Computed values

Formula; Space group; System; Theory; Remark; Result
WSeTe; P-6m2, no. 187; neutral W-on-Se antisite defect (W_Se), 24-atom cell, from the pure elements; DFT (LDA); doubtful: it includes the strain energy of another functional's geometry; formation energy 5.92 eV
WMoSeTe3; P3m1, no. 156; neutral W-on-Mo antisite defect (W_Mo), 24-atom cell; HSE06@PBE; -; "calculated widest gap near the Fermi level 1.124 eV; calculated gap between filled and empty levels 1.124 eV"
HgZn2SeTe2; Cm, no. 8; Ag incorporated on the Hg sublattice (Ag_Hg), under +4.5% of biaxial strain in the (10-10) plane (on the ordered crystal's own axes), 1 in 4; DFT-PBEsol; -; substitution energy 0.67 eV
yttrium scandium indium nitride (Y2ScInN4); Cm, no. 8; (010)-oriented surface, 8.4 Å film; optB88-vdW; doubtful: it includes the strain energy of another functional's geometry; surface energy 2.39 J/m²